Simulation summary

Formula; Space group; System; Theory; Remark; Result
HfZrO4; Pc; defect pair of a La atom occupying a Hf lattice site and a Mg atom occupying a Hf lattice site, polar orthorhombic phase, Hf and Zr in alternate (001) planes, charge 0, spin 1/2, about C1 symmetry, nucleus: La with 8 O at 2.20 to 2.98 Å, part of the defect, 4.46 Å from the atom with the most spin; r²SCAN on HSE06 geometries; a lower, rearranged state exists; net spin on the atom (in its Voronoi cell) 0.001 electrons
cubic Y2O3; Ia-3; Bi on Y's site, on the Y site with 6 O neighbours at a mean 2.28 Å, net spin 0 μB at charge 0 and 1 μB at charge -1; HISS; "one charge is never the lowest (negative U); such values missed their lab check"; vertical photoionization energy (electron release from charge -1) 2.47 eV
amorphous gallium zinc oxide with an atomic Ga:Zn ratio of 1:2; -; "Ga atom (with a share of the trapped electrons; neighbours O at 1.84, 1.88 and 2.14 Å; nearest metal Ga at 2.56 Å; 1.49 Å from the defect) at an O vacancy holding one H (charge -1; as H on metal; the missing O was bonded to 3 Ga; nearest metals Ga at 1.5 Å, Ga at 1.9 Å, Ga at 2.0 Å, Zn at 2.5 Å and Zn at 3.4 Å)"; LAK ΔSCF on r²SCAN geometries; "not checked against measurements; a learned potential made the glass; it may ionize in a larger cell; metals trap two of the electrons, and in HSE06 such forms are almost never as stable as charge +1; without the cell's charged background, about 0.2 eV higher per unit of positive charge"; core-level Ga 2p binding-energy shift (relative to its element's mean in the defect-free film) -1.08 eV
bare (001) surface of C54-TiSi2; -; N atom (bonded to H, and to 2 Si and 2 Ti of the surface) of intact adsorbed NH, θ = 0.64 nm⁻²; PBEsol ΔSCF on r²SCAN+rVV10 geometries; "not checked against measurements; the thin slab distorts; the surface is metastable, as it has a lower form"; core-level N 1s binding-energy shift (relative to N bonded to 3 H in gaseous NH3, after adding the adsorbate-free surface's work function) -2.90 eV
ceria (CeO2); Fm-3m; interstitial Co; DD-RSH-CAM; "a lower state may be missing; less sure for a partly filled d or f shell; r2SCAN misplaces the host's 4f levels; an unsure finite-size correction; this method missed its lab check"; "transition level above valence band (+5/+4) 0.61 eV; transition level below conduction band (+5/+4) 4.52 eV"
Ru atom dissolved interstitially in amorphous MgAl2O4; -; total charge +4, E_F halfway between the band edges, sample mean over cells with the metal at each cell's lowest-energy site; r²SCAN; "not checked against measurements; a learned potential made the glass"; "solution energy (against bulk Ru) 7.04 eV; solution energy (against a free Ru atom) 0.77 eV"
the gas-phase ligand exchange Ru(EtCp)(dmpd) + AlCl3 → Ru(EtCp)Cl + Al(dmpd)Cl2; -; dmpd: 2,4-dimethylpentadienyl; ωB97X-D3(BJ); -; "transition-state entropy at 298 K and 1 bar (relative to the separated reactants, singlet path, step 1 of 2) -195.6 J/(mol K); zero-point contribution to the transition-state enthalpy (relative to the separated reactants, singlet path, step 1 of 2) 2.8 kJ/mol"
Ni2Si; Pnma; Ir_{i} diffusion, lattice constants ordered as b < a < c; PBEsol on r²SCAN geometries; "not checked against measurements; the whole cell distorts, so it may depend on the cell's size"; "migration barrier (along [010]) 1.90 eV; migration barrier (in all three dimensions) 1.99 eV; solution energy at the highest saddle (against bulk Ir) 5.06 eV"
amorphous In-Ga-Zn oxide (In:Ga:Zn = 1:2:1); -; "O atom (bonded to 1 In and 2 Ga; 2.71 Å from the defect) at an O vacancy holding one H (charge -1; as H on metal; the missing O was bonded to 1 In and 2 Ga; nearest metals Ga at 1.7 Å, Ga at 2.1 Å, Ga at 2.5 Å, In at 3.2 Å and In at 3.4 Å)"; r²SCAN; "not checked against measurements; a learned potential made the glass; metals trap two of the electrons, and in HSE06 such forms are almost never as stable as charge +1; includes a lasting rearrangement of the glass; without the cell's charged background, about 0.2 eV higher per unit of positive charge; with the core hole its sign may differ"; "initial-state O 1s binding-energy shift (relative to its element's mean in the defect-free film) -0.38 eV; initial-state O 1s binding-energy shift (relative to the same atom without the defect) -0.08 eV"
Pd-substituted IrSi(011) (Si-terminated, one Si → Pd, site depth 1.5 Å); -; crystal axes b, a, c in order of increasing length; BEEF-vdW on rescaled rev-vdW-DF2 geometries; "the same calculation in rev-vdW-DF2 missed its lab check on pure metals; a whole plane shifted sideways, so it may depend on the slab's size; reference state: a whole plane shifted sideways, so it may depend on the slab's size"; segregation energy (from the like site 4.5 Å deep, negative if this site is favored) -0.46 eV
V_O near the interface of orthorhombic HfO2 with its (100) face on amorphous SiO2; -; in orthorhombic HfO2, 0.3 Å from interface 1, at a mixed 2Hf/1Si coordinated site; r²SCAN; "one site in one model; shallow levels aren't counted"; "stable charge with the Fermi level at the VBM of orthorhombic HfO2 2 e; stable charge with the Fermi level at the CBM of orthorhombic HfO2 -2 e"
amorphous SiO2 with 4.1 OH per nm²; -; etch step (*O)2Si(OH)2 + HF(g) + NH3(g) → (*O)2SiF(OH) + H2O(g) + NH3(g) (HF replacing OH, with NH3 as the proton's relay), at a site where one Si atom starts bonded to O at 1.60, O at 1.63, O at 1.64, O at 1.64 Å, 1.45 nm² cell; rev-vdW-DF2//r²SCAN+rVV10; "not checked against measurements; a proton is already shared or passed in the adsorbed state; one patch of a glass that a learned potential made; one site of one small amorphous model; the surface is metastable, as it has a lower form"; co-adsorption energy of both molecules before reaction (negative if bound) -1.81 eV
second transition state in the aqueous cleavage of the Si-O bond of Si(OH)2-O in the ring Si(OH)2O(SiH2O)3 (a cluster model of SiO2) by two HF; -; "3 further explicit waters, etchant at 1 mol/L, its parts already together, associative path; at this point: H transfer"; ωB97M-V/SMD//B3LYP-D4; -; "Si-O Wiberg bond order (bond to the leaving group) 0.69; intrinsic atomic orbital charge on the central Si 1.92 e; intrinsic atomic orbital charge on the leaving O -1.02 e"
the reaction AlH3(N(CH3)3)* → AlH2(N(CH3)3)* + H* on Al/Ni-terminated NiAl(110) precovered with 3.7 (Cp) per nm²; -; 1.64 nm² cell; rev-vdW-DF2; "this method missed its lab check on clean surfaces' barriers; the layer rearranges into a higher form than its reference, and a lower one may exist"; "activation barrier from the adsorbed reactant 0.10 eV; energy of the transition state relative to the gas-phase reactant -0.98 eV"
α-AlF3(01-12) at its sixfold site; -; reaction AlI2* + F* + SiI4(g) → AlI3* + SiFI3(g) at a top Al atom (originally bonded to 6 F), 1.92 nm² cell; HSE06-D3(BJ)//r²SCAN+rVV10; "not checked against measurements; a state may be metastable"; reaction energy of the ligand's uptake 1.44 eV
monoclinic Ga2O3; -; defect pair of a Zn atom occupying a Ga lattice site and a Zr atom occupying a Ga lattice site, net charge 0, at the Ga lattice position having 6 O atoms 1.94 to 2.07 Å away; r²SCAN; -; "Bader charge of Ga (one atom 4.5 Å from the defect's centre) 2.00 e; Bader charge of Ga (one atom 4.7 Å from the defect's centre) 2.00 e"
ScAl7N8; Cm; interstitial Cl, an ordered alloy, with the pure elements as reservoirs; HSE; "a lower state may be missing; not converged with the cell's size; not checked against measurements"; "formation energy with Fermi level in mid gap 5.01 eV; most stable charge with Fermi level in mid gap 1 e; formation energy with Fermi level at valence band top (charge +1) 2.34 eV"
Ni2Al3; P-3m1; Pt diffusion via vacancies, on the Ni sublattice, in a pair with one Ni vacancy; r²SCAN; this method missed its lab check; activation energy of diffusion at a fixed vacancy concentration 2.74 eV
MgO; Fm-3m; F on O's site next to Sc on Mg's site, charge 0, spin 1, about Cs symmetry, nucleus: O with 6 Mg at 2.10 to 2.13 Å, 4.56 Å from the atom with the most spin, mean of 2 alike; PBEsol on HSE06 geometries; "the ground state is unsure; not a gapped ground state in this method"; "isotropic ¹⁷O hyperfine coupling a -15.7 MHz; axial ¹⁷O hyperfine coupling b (A∥ = a + 2b) -0.48 MHz; quadrupole coupling eQVzz/h of ¹⁷O 0.39 MHz; net spin on the atom (in its Voronoi cell) 0.011 electrons"
alpha-Al2O3; -; defect pair of an O vacancy and an O vacancy, net magnetization 1 μB (q = +1), 0 μB (q = 0); HISS; such barriers missed their lab check, and real ones can be far lower; "classical capture barrier from the configuration-coordinate curves (electron capture at charge +1) 2.33 eV; Marcus capture barrier (electron capture at charge +1) 1.99 eV"
a free-standing (101) film of 8 cation layers cut from non-polar orthorhombic (Pbcn) HfO2; -; indexed on a 4.9 × 5.7 × 5.2 Å cell, with 3 H2O taken up on each face per 41 Å² cell; r²SCAN+rVV10; "this method missed its lab check; the bare film is only metastable"; energy change from the bare film (per H2O taken up, negative if favorable) -1.695 eV
amorphous In-Ga-Zn-O (In:Ga:Zn = 1:1:2); -; O atom (neighbours Ga at 1.89 Å (which has 4 O), Zn at 2.01 Å (4 O), Zn at 2.03 Å (5 O), In at 2.12 Å (6 O)), quenched sample no. 6, free of defects, convolved with a 1 eV broadening function, energies calibrated on the observed peak of ZnO; r²SCAN with half a core hole; "such values missed their lab check; a learned potential made the glass"; "onset of the O K-edge absorption (where the cross-section reaches 0.25 Mb) 532.21 eV; centroid of the O K-edge absorption (over 528 to 548 eV) 539.17 eV; peak energy of the O K-edge absorption (the only peak) 536.2 eV"
TaSi2; P6222; Bi atom occupying a Si lattice site, chemical potentials bounded by the elemental phases or spontaneous vacancy formation, competing compounds not considered; r²SCAN; not checked against measurements; "solution energy (Ta-rich, Bi from bulk Bi) 2.86 eV; solution energy (Si-rich, Bi from bulk Bi) 3.55 eV"
amorphous In-Zn oxide (In:Zn = 1:2); -; "O atom (of a hydroxyl; neighbours Zn at 2.07 Å (which has 5 O), Zn at 2.13 Å (4 O), In at 2.36 Å (6 O); H at 0.968 Å; 0.97 Å from the defect) at interstitial H (charge +1; as a hydroxyl; nearest metals Zn at 2.5 Å, Zn at 2.5 Å, Zn at 2.7 Å, Zn at 2.7 Å and In at 2.8 Å)"; LAK with a full core hole on r²SCAN geometries; "such values missed their lab check; a learned potential made the glass"; "shift of the onset of the O K-edge absorption (relative to the same atom without the defect) 1.79 eV; shift of the centroid of the O K-edge absorption (relative to the same atom without the defect) 1.07 eV"
amorphous indium zinc oxide with an atomic In:Zn ratio of 1:1; -; Zn atom (bonded to 4 O at 1.90 to 2.06 Å), melt-quench model no. 5, without defects; HSE06 on r²SCAN geometries; "such values missed their lab check; a learned potential made the glass"; quadrupole coupling C_Q of ⁶⁷Zn -24.7 MHz
bixbyite In2O3; -; Cr atom occupying an In lattice site, charge +2, spin 1/2, on the In site with 6 O at a mean 2.19 Å, about C2 symmetry, nucleus: Cr with 6 O at 1.73 to 2.24 Å, part of the defect and with the most spin; DD-PBE0 on HSE06 geometries; -; net spin on the atom (in its Voronoi cell) 1.154 electrons
HO2⁻-mediated Ge–Ge bond oxidation of the Ge model cluster GeF3–GeH3 in water; -; 3 additional explicit water molecules, 1 M etchant, stepwise oxidation; ωB97M-V/SMD//B3LYP-D4; "this method missed its lab check; probably too high, as this functional overestimates saddles with a long O-O bond; ωB97M-V's barriers for Ge and SiGe are far above those from measured etch rates"; log10 of the second-order Eyring rate constant per bond in L mol⁻¹ s⁻¹ (25 °C, dilute limit) 8.6
β-Si3N4(0001) with 6.0 NH2 and 6.0 NH per nm²; -; reaction N-H* + SiHMe(OEt)2 → N-SiHMe(OEt)* + EtOH (first ligand exchange), 1.50 nm² cell; transition-state theory on HSE06-D3(BJ)//r²SCAN+rVV10 with a ωB97M-V cluster correction; "r2SCAN+rVV10 missed its lab check on barriers; a higher saddle may lie on the way"; "log10 of the rate constant of crossing the barrier in s⁻¹ (from the adsorbed state, 100 °C) -5.9; log10 of the rate constant of crossing the barrier in s⁻¹ (from the adsorbed state, 200 °C) -2.1; log10 of the rate constant of crossing the barrier in s⁻¹ (from the adsorbed state, 300 °C) 0.3; log10 of the rate constant of crossing the barrier in s⁻¹ (from the adsorbed state, 400 °C) 2.0"
amorphous In-Ga-Zn-O (In:Ga:Zn = 3:2:1); -; O atom (bonded to 4 In at 2.09 to 2.40 Å), melt-quench model no. 7, without defects; HSE06 on r²SCAN geometries; "such values missed their lab check; a learned potential made the glass"; quadrupole coupling C_Q of ¹⁷O -2.29 MHz
near-interface N vacancy complexed with 2 H atoms for Si3N4 on the polar faces of Al0.25Ga0.75N; -; within Al0.25Ga0.75N at 1.4 Å from interface 1, formed by Si3N4 and the metal-polar (0001) surface of Al0.25Ga0.75N; HSE; "one site in one model; its depth differs with its charge; not checked against measurements"; "binding energy (positive if bound) relative to 2 free H atoms (charge +1 before and after) 4.20 eV; binding energy (positive if bound) relative to 2 free H atoms (charge 0 before and after) 3.78 eV"
4H-SiC(0001) slab with one OH adsorbed on every first-layer Si atom; -; "gain peak (mostly the O-H stretch of weakly hydrogen-bonded OH bonded to Mo and Si; the higher in wavenumber of 2 such) in the infrared difference spectrum (after less before, reacting groups only, field normal to the surface, 20 cm-1 line width) of the step O-H* + MoO2Cl2 → O-MoO2Cl* + HCl, 1.0 nm² surface cell"; r²SCAN+rVV10; "not checked against measurements; an idealized termination; the product may have lower forms"; infrared intensity gained (per cell, as that of one line of the same height) 10 km/mol
H diffusion in bulk fcc Ir; -; -; r²SCAN; this method missed its lab check; migration barrier of the interstitial H 0.30 eV